We ran HSE06 on r2SCAN+rVV10 geometries on polar orthorhombic (Pca21) Hf0.5Zr0.5O2 with Sc on 6.25% of the cation sites and compensating vacancies on 1.56% of the O sites ((111) film at -3% biaxial strain, one quasi-random Hf15Zr15Sc2O63 cell, uniform polarization reversal with the polar and spacer layers swapping roles) and found that its calculated band gap (at the transition state) is 5.27 eV.